Bi2S2Te [C2/m, monoclinic]; HSE06+D3(BJ); calculated Eg 1.64 eV
HfNbSe2Te2 [P-3m1], on the lattice of HfTiSe2Te2; r2SCAN-L; calculated Eg 0.00 eV
Ge3Si2C [P3m1, trigonal], (10-10)-plane biaxial strain: -1%; DFT-LDA; calculated Eg 0.00 eV
ScCl2Br [C2/m, monoclinic]; DD-RSH-CAM; calculated Eg 6.60 eV
NaIBr2 [C2/m, monoclinic]; r2SCANh; calculated Eg 2.09 eV
BaAl2O4 [P6322, hexagonal]; MS2; calculated Eg 4.33 eV; vs experiment: BaAl2O4 (P63): band gap 5.8 eV (approximate)
Si2CN4 [Aea2, orthorhombic], under uniaxial strain of +2.4% in the [100] direction, other dimensions fixed; HSE; calculated Eg 5.75 eV
rhombohedral BaTiO3; HISS; calculated Eg 4.68 eV; vs experiment: BaTiO3 (tetragonal, P4mm): band gap 3.26 eV (298 K)
Y3Au2 [Cmmm, orthorhombic]; HSE; calculated Eg 0.00 eV
K2HgSnSe4 [I-42m, tetragonal], pressure: 1 GPa; HSE; calculated Eg 2.42 eV; vs experiment: K2HgSnSe4 (tetragonal) at ambient pressure: band gap 2.01 eV
Al6P5As [C222, orthorhombic], under uniaxial strain of +1.6% in the [010] direction; PBEsol+D3(BJ); calculated Eg 1.31 eV
NbIn2 [P4/mmm, tetragonal]; HSEsol; calculated Eg 0.00 eV
Au2AgZn [P4/mmm, tetragonal]; HSE12s; calculated Eg 0.00 eV
Cu2ZnSnS3Se [P1, triclinic], under uniaxial strain of +2% in the [010] direction; r2SCANh; calculated Eg 0.99 eV
Zr2RhP [Amm2, orthorhombic], in the unit cell of Zr2NiP; GGA-PBEsol; calculated Eg 0.00 eV
CrCdAlF6 [P312, trigonal], in the unit cell of CrCdInF6; GGA-PBEsol; calculated Eg 1.59 eV